Computed values

polar orthorhombic (Pca21) ZrO2 with Ge on 6.25% of the cation sites ((111) film at 0% biaxial strain, one quasi-random Zr30Ge2O64 cell, single domain, axis 1 the long one and 3 along the polarization as counted from fluorite) was studied in DFT (LDA) (remark: not checked against measurements), where its stress-form piezoelectric constant (e33) equals -2.06 C m⁻², its stress-form piezoelectric constant (e31) equals -1.73 C m⁻², its stress-form piezoelectric constant (e32) equals -2.06 C m⁻², its stress-form piezoelectric constant (e15) equals -0.27 C m⁻² and its stress-form piezoelectric constant (e24) equals 0.96 C m⁻².

An O atom (bonded to 1 In and 2 Ga at 1.82 to 2.15 Å) in amorphous In-Ga-O with In:Ga = 1:1 (defect-free, melt-quenched sample 4) was studied in LAK on r2SCAN geometries (remark: such values missed their lab check; a learned potential made the glass), where its electric quadrupole coupling constant C_Q of the O-17 nucleus equals 4.94 MHz.

Within HSE06 ΔSCF on r2SCAN+rVV10 geometries, a C atom (in C5HF6O2; bonded to O and 2 C; one of 2 alike) of reacted hexafluoroacetylacetone (enol) (split into C5HF6O2 (on Ga) and H (on O)) on a-InGaZnO4 with OH coverage of 6.9 nm⁻² (adsorption density 0.86 nm⁻²) (remark: not checked against measurements; one small patch, and a learned potential made the glass; the surface is metastable, as it has a lower form; other products may be lower; less sure, as electrons probably drifted into a level that the hole pulls down) is found to have a chemical shift in C 1s binding energy against C bonded to O and 2 C in gaseous 1,1,1,5,5,5-hexafluoro-2,4-pentanedione (bonds of 1.23, 1.43 and 1.54 Å to heavy atoms) of -1.88 eV.

CH3CH adsorbed on N/Ti-terminated TiN(100) was studied in optB88-vdW//rev-vdW-DF2 (remark: the same calculation in rev-vdW-DF2 missed its lab check), where its reaction energy of formation from gaseous CH4 and gaseous H2 equals 2.38 eV.

A C atom (in CH3; bonded to 3 H, and to Al and 2 Ni of the surface) of reacted GaMe3 (split into C2H6Ga (on Ni) and CH3 (on Al and Ni)) on pristine NiAl(110) (adsorption density 1.08 nm⁻²) was studied in r2SCAN ΔSCF on r2SCAN+rVV10 geometries (remark: not checked against measurements; other products may be lower), where its C 1s CLS (ref.: C bonded to 3 H and Ga in GaMe3 gas, WF of adsorbate-free surface added) equals -0.70 eV, its initial-state part of the C 1s shift (relative to C bonded to 3 H and Ga in gaseous GaMe3, after adding the adsorbate-free surface's work function) equals 2.27 eV and its final-state (screening) part of the C 1s shift (relative to C bonded to 3 H and Ga in gaseous GaMe3, after adding the adsorbate-free surface's work function) equals -2.97 eV.

Within r2SCAN-D4//ωB97X-D3(BJ), dissociative electron attachment to gas-phase CF2I2 yielding I⁻ and CF2I (remark: not checked against measurements) is found to have a thermodynamic energy threshold E_thr at 0 K of -1.13 eV.

Within transition-state theory on ωB97M-V//r2SCAN+rVV10, the reaction [C5H7O2]* + MoO2Cl2 → Cl* + [C5H7O2]MoO2Cl* at a full inhibitor layer of acetylacetone (enol) (bound by Hacac + OH* → C5H7O2* + H2O; 2.0 per nm²), less one molecule per cell, on amorphous TiO2 with 4.1×10¹⁴ OH/cm² (1.46 nm² supercell, gas pressure 10 Pa) (remark: not checked against measurements; one patch of a glass that a learned potential made; with estimated vibrations) is found to have a log10[k(400 °C)/s⁻¹] for the adsorbed precursor state reacting of 3.9.

Within DFT-r2SCAN, a Zn atom (bonded to 4 O; 3.81 Å from the defect) at interstitial H (charge +1; as a hydroxyl; nearest metals Zn at 2.5 Å, Zn at 2.5 Å, Zn at 2.6 Å, Zn at 2.6 Å and Zn at 2.6 Å) in amorphous In-Zn-O with In:Zn = 1:3 (remark: such values missed their lab check; a learned potential made the glass; includes a lasting rearrangement of the glass; the sign means little, as η is near 1) is found to have a zinc-67 quadrupolar coupling C_Q of -23.6 MHz and an EFG asymmetry parameter η of 0.91.

Within RPBE//rev-vdW-DF2, an adlayer of atomic N on Ni(111) (0.85 nm² cell) (remark: not checked against measurements; at best metastable in rev-vdW-DF2; lies above a mixture of thinner and denser layers in rev-vdW-DF2) is found to have an E_f per adsorbate at 16.5 nm⁻² (average, referenced to N2(g)) of 1.57 eV.

Within harmonic transition-state theory on RPBE//rev-vdW-DF2, the reaction SiHOC(CH3)(CHC(CH3)(O))* → acac* + SiH* on Ni/Si-terminated NiSi(010) (axes b < a < c) (acac: acetylacetonate) is found to have a lg(k_fwd/s⁻¹) at 200 °C of 12.1, a lg(k_fwd/s⁻¹) at 300 °C of 12.2, a lg(k_fwd/s⁻¹) at 400 °C of 12.2 and a log10 kb (s⁻¹ per site, unit coverages) at 300 °C of 6.5.

BCl3 on a (2×2)-O overlayer at hcp hollows on Ru(0001), θ_O = 1/4 ML (coverage 0.99 × 10¹⁴ cm⁻², molecular state) was studied in r2SCAN+rVV10 (remark: at best metastable, as a reacted form is lower in r2SCAN+rVV10), where its surface distortion energy equals 0.21 eV, its adsorbate preparation energy equals 2.08 eV, its ΔE_int of the deformed adsorbate and slab equals -3.38 eV, its nonlocal dispersion contribution to the adsorption energy equals -0.59 eV, its change in vibrational zero-point energy (ZPE) due to adsorption equals -0.01 eV and its highest adsorbate harmonic frequency equals 759 1/cm.

Mg_3/c-TaN(100) (clean surface, distorted cubic substrate) (lowest-energy isomer identified, without surface reaction) was studied in r2SCAN+rVV10 (remark: this method missed its lab check; the slab's magnetism may be an artefact; a cluster changed between flat and heaped in this method; a soft, vacancy-free slab, unlike the real crystal), where its island binding energy per atom with respect to well-separated adatoms (> 0 if bound) equals 0.41 eV, its adatom detachment energy (one atom, final state an isolated adatom) equals 0.65 eV, its E_form per atom (vs. bulk metal) equals 0.08 eV and its binding energy per atom relative to free atoms (positive = bound) equals 1.74 eV.

Within optB88-vdW//r2SCAN+rVV10, the reaction O-[C3H9Si]* + Hf(MeCp)2Me2 → O-Hf(MeCp)2Me* + [C3H9Si]Me (Hf(MeCp)2Me2 = dimethylbis(methylcyclopentadienyl)hafnium) at a full inhibitor layer of (dimethylamino)trimethylsilane (bound by SiMe3(NMe2) + H* → SiC3H9* + C2H7N; 2.8 per nm²), less one molecule per cell, on amorphous SiO2 with 4.1×10¹⁴ OH/cm² (supercell area of 1.45 nm²) (remark: not checked against measurements; a higher saddle may lie on the way; from a constrained structure, not a true saddle; one patch of a glass that a learned potential made; the slab has a lower form) is found to have a transition-state energy referenced to the reactants at infinite separation of 2.36 eV and an energy barrier with respect to the adsorbed state of 3.49 eV.

the aqueous cleavage of the Ga-As bond of GaCl2(H2O)-AsH2 (a cluster model of GaAs) by HBr (3 further explicit waters, etchant at 1 mol/L, its parts already together, a path on which the metal first binds the new group) was studied in r2SCAN-D4/SMD//B3LYP-D4 (remark: this method missed its lab check; in ωB97M-V/SMD it lies below a neighboring minimum, so is no barrier from that side; includes the metal's uptake of water; the metal may hold too few waters), where its relative Gibbs energy of TS3 (Ga-As scission, 25 °C, separated reactants = 0) equals 10.1 kJ/mol.

the elementary step CH3NC(CH3)NCH* → CH3NC(CH3)NC* + H* at the Al/Rh-terminated (110) surface of RhAl was studied in rev-vdW-DF2 (remark: this method missed its lab check), where its intrinsic activation energy of the surface step, from the adsorbed reactant equals 0.96 eV.

Within B2GP-PLYP-D3(BJ)//ωB97X-D3(BJ), the gas-phase ion-pair formation e⁻ + MoO2Cl(OtBu) → MoO2Cl⁻ + OtBu⁺ (rearranged) + e⁻ (remark: not checked against measurements; a ground state's spin is unsure) is found to have a thermodynamic energy threshold E_thr at 0 K of 8.15 eV.